Computed values

[r²SCAN+rVV10] Ir adatom at a close-packed Cu(100) step (remark: the adatom is metastable, as it's lower once it enters or rearranges the surface): distance to the nearest Cu atom at the step's foot = 2.42 Å, adatom Bader charge at the step's foot = -0.54 e, Hirshfeld local magnetic moment magnitude at the bottom of the step = 0.00 μ_B
[HSE06-D3(BJ)//r²SCAN+rVV10] a-Si3N4 with 4.3 NH2/nm² and 4.3 NH/nm², reaction N-H* + Hf(NMe2)4 → N-Hf(NMe2)3* + HNMe2 (Hf(NMe2)4 = tetrakis(dimethylamido)hafnium) at a full inhibitor layer of methanesulfonic acid (bound by MeSO3H + NH2* → CH3SO3* + NH3; 3.4 per nm²), less one molecule per cell,, 1.16 nm² cell (remark: not checked against measurements; its edge-sharing tetrahedra may be unusually reactive; one patch of a glass that a learned potential made; the slab has a lower form): ΔE‡ relative to the separated reactants = 0.30 eV, ΔE‡ (from the adsorbed state) = 1.35 eV, ΔE_TS, inhibited minus uninhibited surface, each at its best site = 1.23 eV, ΔE_rxn (separated reactants → adsorbed products) = -0.06 eV, reaction energy from the separated reactants to the separated products = -0.38 eV